Simulation summary

When argon trapped by the silicon vacancy in cubic RuSi in #221 (Ar adjacent to 8 Ru and 6 Si, E$_{f}$(vacancy) included, reference states: Ar gas for the solute, pure Si for the removed atom) is calculated with r²SCAN (remark: not checked against measurements), the E$_{sol}$ (no ZPE) is 7.42 eV and the zero-point-corrected energy of solution ΔE$_{sol}$ is 7.47 eV.
We ran HISS on indium vacancy with 3 incorporated hydrogen atoms near the interface of amorphous HfO$_{2}$ on amorphous In$_{2}$O$_{3}$ (3.0 Å from interface 1 on the amorphous In$_{2}$O$_{3}$ side) (remark: one site in one model; includes a wider rearrangement of the stack; an unsure charge correction; not checked against measurements) and found that its total detachment energy of 3 H to free atoms, Fermi level at the valence band edge of amorphous In$_{2}$O$_{3}$ is 19.61 eV and its total energy gain from adding 3 free H atoms, with the Fermi level in the middle of the gap of amorphous In$_{2}$O$_{3}$ is 14.76 eV.
When F$_{O}$-Ti$_{Zr}$ in monoclinic ZrO$_{2}$ (charge 0, spin 1/2, on the O site with 3 Zr at a mean 2.09 Å, about C1 symmetry, nucleus: O with 3 Zr at 2.15 to 2.27 Å and 1 Ti at 2.16 Å, 2.16 Å from the atom with the most spin) is calculated with HSE, the principal component of A(¹⁷O) with the smallest absolute value is -0.88 MHz, the principal component of A(¹⁷O) with the second-largest magnitude is 3.66 MHz, the oxygen-17 hyperfine interaction tensor eigenvalue farthest from zero is 3.97 MHz and the core spin-polarisation contribution to A$_{iso}$(¹⁷O) is -0.07 MHz.
When Hf$_{Al}$-N$_{O}$ in alpha-Al$_{2}$O$_{3}$ in #167 (charge -1, spin 1/2, about C1 symmetry, nucleus: O with 3 Al at 1.81 to 2.05 Å and 1 Hf at 2.21 Å, 2.21 Å from the atom with the most spin) is calculated with DD-PBE0 on HSE06 geometries (remark: the sign means little, as η is near 1), the eQV_zz/h at the ¹⁷O nucleus is 2.44 MHz.
We ran r²SCAN+rVV10 on a 3-atom Ag cluster on W(110), with half a layer of O in threefold hollows (2×1) (lowest heaped or upright form) and found that its minimum Ag–Ag distance within the cluster is 2.66 Å, its minimum distance to surface W atoms is 2.82 Å, its net Bader charge of the cluster is -0.07 e, its sum of the Hirshfeld spin moments of the cluster atoms is 0.0 μB and its energy to detach the cluster from the support with its shape held frozen (positive if bound) is 4.44 eV.
We ran r²SCAN with HSE06 band edges on a Mn$_{W}$ center in monoclinic WO$_{3}$ in #14 (remark: such peaks were too low in GaN; this method missed its lab check on levels) and found that its free-to-bound emission peak (radiative electron capture, initial q = -1) is 0.72 eV.
We ran r²SCAN+rVV10 on one Ca atom on free-standing monolayer 1H-MoTe2 with one Mo vacancy (at the transition state for passing through) and found that its out-of-plane distance from the center plane of the sheet is 2.31 Å, its Bader charge of Ca is 1.41 e, its Hirshfeld atomic spin moment, Ca is 0.00 μB, its total spin moment of the cell is 0.0 μB, its shortest Ca-Te distance is 2.80 Å and its sheet distortion energy (E$_{dist}$) is 2.09 eV.
We ran r²SCAN+rVV10 on the bilayer of MoSSe (S-Mo-Se from the bottom) over MoSSe (Se-Mo-S from the bottom) along the sliding path from AbA BcB to AbA CaC (under +2% biaxial strain, stacking listed bottom to top, anions in uppercase) (remark: this method missed its lab check) and found that its shear DW width (FK model) is 3.68 nm.